Calculated properties

[MACE-MPA-0 (machine-learned potential)] O₂PbTeTi in P4/mmm, tetragonal: bulk modulus B_0 = 69 GPa